DFT results

zirconium titanium silicide (ZrTiSi4) in F222, #22, neutral Si monovacancy (VSi) (next to 9 Si, 2 Ti and 3 Zr), relative to the pure elements, supercell of 36 atoms by MACE-MPA-0 (machine-learned potential) -> formation enthalpy 1.8 eV